DFT results

[LDA (VWN)] Mn2Co2PdNi3 (space group Pmm2): density of states within about 0.2 eV of the Fermi energy = 1.373 states/eV per atom, spin polarization near E_F = 25.38 %, highest spin moment of any atom = 3.060 μB
[rev-vdW-DF2] SnSeTe (space group P3m1): density of states within about 0.2 eV of the Fermi energy = 0.554 states/eV per atom, mean carrier speed at the Fermi energy = 7.237 10⁵ m/s